First-principles data

formula, case, method, remark, binding energy (positive if bound) relative to interstitial H 4.9 Å into the GaN (Fermi level at the VBM of GaN) [eV], binding energy (positive if bound) relative to interstitial H 4.9 Å into the GaN (Fermi level at mid-gap of GaN) [eV]
Si on Ga's site with added H near the interface of Si3N4 on the polar faces of GaN, 5.9 Å into the GaN from its (0001) gallium-face interface with Si3N4 (interface 1), r2SCAN, one site in one model; the passivant doesn't stay bonded at the defect; not checked against measurements, -0.87, -0.87